trigonal lithium niobate / GGA-PBEsol / calculated band gap E$_g$: 3.5 eV [lab value: band gap = 4.2 eV (trigonal, single crystal)]
Hf$_2$MoO$_{10}$W (Cm) / GGA-PBE / average distance between Mo and its 6 nearest neighbours: 1.937 angstrom / average distance between W and its 6 nearest neighbours: 1.939 angstrom
CuPt-ordered AsIn$_2$Sb, Si at the Sb position, 1 of 7 replaced / r²SCAN (remark: doubtful: it includes the strain energy of another functional's geometry) / energy of substitution: 1.2 eV
Ga$_4$Ti$_2$Y (I4/mmm), Si at the Ga position, 1 of 16 replaced / GGA-PBEsol / DOS within ~0.4 eV of E$_F$: 0.781 states/eV per atom
BiSn, (001)-oriented film, approximately 10 Å thick, with Al on the outermost Sn sites / GGA-PBEsol / E$_{vac}$ − E$_F$: 4.2 eV
zirconium nitride, (10$\bar{1}$0)-oriented film, thickness t ≈ 8 Å / GGA-PBEsol / lattice parameter a: 3.169 angstrom / b-axis lattice constant: 5.649 angstrom / avg. NN distance r$_{NN}$: 2.231 angstrom / z$_{max}$ − z$_{min}$ of the atomic positions: 6.706 angstrom
As$_3$In$_6$PSb$_2$ (Pmm2), neutral Cu interstitial, pure-element reservoirs, 24-atom supercell / LDA / formation enthalpy: 1.5 eV
tetragonal rutile tin dioxide(001), 8.0 Å thin film / HSEsol / electron affinity (EA): 5.6 eV [lab value: SnO2 (P42/mnm): electron affinity = 4.8 eV]
SSe$_3$SnTi, P at the S position in a sheet, 1 of 6 replaced / GGA-PBEsol (remark: doubtful) / E$_{vac}$ − E$_F$: 5.9 eV
AgBi$_2$Hf$_6$ (P$\bar{6}$2m) / GGA-PBE / DOS within ~0.4 eV of E$_F$: 0.670 states/eV per atom
Mo$_2$S$_3$Se$_5$W$_2$ (Pm), neutral Cu interstitial, pure-element reservoirs, 24-atom supercell / PET-OMAD-S+D3(BJ) (machine-learned potential) / formation enthalpy: 1.1 eV
CoNi$_3$Pt$_2$, (100)-oriented film, thickness: approx. 13 Å, indexing: ordered cell / GGA-PBE / E$_{vac}$ − E$_F$: 5.2 eV
Si3Ge3N8 (R-3m) / GGA-PBE / density: 5.269 g/cm^3 / avg. NN distance r$_{NN}$: 1.849 angstrom / lattice parameter a: 5.695 angstrom / lattice constant c: 13.94 angstrom / average distance between Ge and its 4 nearest neighbours: 1.989 angstrom / average distance between Si and its 4 nearest neighbours: 1.848 angstrom
GePt$_2$Si(010) (P2$_1$/m), 5.5 Å thin film / GGA-PBE / avg. NN distance r$_{NN}$: 2.430 angstrom / film thickness (nucleus to nucleus): 3.846 angstrom / minimum nearest-neighbour distance: 2.383 angstrom
Al$_4$InN$_5$ (R3m), neutral N-site vacancy (site 1 of 5), pure-element reservoirs, 40-atom supercell / MACE-MPA-0 (machine-learned potential) / formation enthalpy: 0.9 eV
gamma-TiCu (P4/nmm), (110) surface, 8.8 Å film / GGA-PBE / E$_{vac}$ − E$_F$: 4.3 eV